junction between β-(In0.125Ga0.875)2O3 and β-Ga2O3 grown on β-Al0.25Ga1.75O3(010)
functional: a dielectric-dependent hybrid + SOC
CBO (β-Ga2O3 − β-(In0.125Ga0.875)2O3): 0.243 eV
calculated bandgap of β-(In0.125Ga0.875)2O3: 4.88 eV
calculated bandgap of β-Ga2O3: 5.11 eV

junction between InGaAs (In content 25%) and AlAsSb (Sb content 37.5%) grown on InP(110)
functional: HSE06 + SOC
CBO (AlAs0.625Sb0.375 − In0.25Ga0.75As): 0.870 eV
VBO (In0.25Ga0.75As − AlAs0.625Sb0.375): 0.166 eV
calculated bandgap of In0.25Ga0.75As: 0.532 eV
calculated bandgap of AlAs0.625Sb0.375: 1.57 eV

junction between GaAs and InAlAs (In content 56.25%) grown on In0.4375Al0.5625As(001)
functional: HSE06 + SOC
CBO (In0.5625Al0.4375As − GaAs): 0.179 eV
VBO (GaAs − In0.5625Al0.4375As): 0.346 eV
calculated bandgap of GaAs: 0.782 eV
calculated bandgap of In0.5625Al0.4375As: 1.31 eV

In0.3125Al0.5Ga0.1875P/In0.125Al0.875As on In0.375Ga0.625P(001)
functional: HSE06 + SOC
CBO (In0.125Al0.875As − In0.3125Al0.5Ga0.1875P): 0.0147 eV
VBO (In0.3125Al0.5Ga0.1875P − In0.125Al0.875As): -0.377 eV
calculated bandgap of In0.3125Al0.5Ga0.1875P: 2.16 eV
calculated bandgap of In0.125Al0.875As: 1.80 eV

junction between In0.625Al0.125Ga0.25As and InGaAs (In content 31.25%) grown on In0.375Al0.625As(001)
functional: HSE06 + SOC
CBO (In0.3125Ga0.6875As − In0.625Al0.125Ga0.25As): -0.0143 eV
VBO (In0.625Al0.125Ga0.25As − In0.3125Ga0.6875As): -0.0169 eV
calculated bandgap of In0.625Al0.125Ga0.25As: 0.750 eV
calculated bandgap of In0.3125Ga0.6875As: 0.719 eV

junction between HgMgTe (Hg content 50%) and CdTe grown on CdTe(001)
functional: HSE06 + SOC
CBO (CdTe − Hg0.5Mg0.5Te): 0.152 eV
VBO (Hg0.5Mg0.5Te − CdTe): -0.0502 eV
calculated bandgap of Hg0.5Mg0.5Te: 1.16 eV
calculated bandgap of CdTe: 1.27 eV

In0.1875Al0.8125N/Al0.5Ga0.5N on In0.1875Al0.8125N(10−10)
functional: HSE06 + SOC
CBO (Al0.5Ga0.5N − In0.1875Al0.8125N): 0.305 eV
calculated bandgap of Al0.5Ga0.5N: 4.13 eV

junction between GaAs and InGaP (In content 68.75%) grown on GaAs(001)
functional: HSE06 + SOC
CBO (In0.6875Ga0.3125P − GaAs): -0.00774 eV
VBO (GaAs − In0.6875Ga0.3125P): 0.374 eV
calculated bandgap of GaAs: 1.30 eV
calculated bandgap of In0.6875Ga0.3125P: 1.67 eV

junction between GaSb and In0.9375Al0.0625As0.6875Sb0.3125 grown on GaSb(001)
functional: HSE06 + SOC
CBO (In0.9375Al0.0625As0.6875Sb0.3125 − GaSb): -0.738 eV
VBO (GaSb − In0.9375Al0.0625As0.6875Sb0.3125): 0.268 eV
calculated bandgap of GaSb: 0.589 eV

junction between InP and InGaAs (In content 50%) grown on InP(001)
functional: HSE06 + SOC
CBO (In0.5Ga0.5As − InP): -0.294 eV
VBO (InP − In0.5Ga0.5As): -0.438 eV
calculated bandgap of InP: 1.38 eV
calculated bandgap of In0.5Ga0.5As: 0.652 eV